r2SCAN predicts that a Ga atom (neighbours O at 1.83, 1.86, 1.89 and 1.91 Å; nearest metal In at 3.10 Å; 3.9 Å from the defect) at an O vacancy (charge +2; the missing O was bonded to 2 In and 1 Ga; nearest metals Ga at 2.0 Å, In at 2.4 Å, Zn at 2.8 Å, Ga at 2.8 Å and In at 2.8 Å) in a-InGaZnO4 (low density, 4.75 g/cc) (remark: not checked against measurements; a learned potential made the glass; includes a lasting rearrangement of the glass; without the cell's charged background, about 0.2 eV higher per unit of positive charge; with the core hole its sign may differ) has an initial-state chemical shift of the Ga 1s binding energy from its mean in the defect-free film of 0.21 eV and a Ga 1s binding energy shift in the initial-state approximation, relative to the same atom without the defect of 0.91 eV. r2SCAN predicts that a Ga atom (bonded to 4 O; 3.76 Å from the defect) at interstitial H (charge -1; as H on metal; nearest metals Ga at 1.6 Å, In at 2.2 Å, Ga at 3.0 Å, Zn at 3.0 Å and Ga at 3.3 Å) in amorphous In-Ga-Zn oxide (In:Ga:Zn = 2:3:1) (remark: not checked against measurements; a learned potential made the glass; usually not the lowest form at this charge; includes a lasting rearrangement of the glass; without the cell's charged background, about 0.2 eV higher per unit of positive charge; with the core hole its sign may differ) has an initial-state chemical shift of the Ga 1s binding energy from its mean in the defect-free film of -0.14 eV and a Ga 1s binding energy shift in the initial-state approximation, relative to the same atom without the defect of 0.04 eV.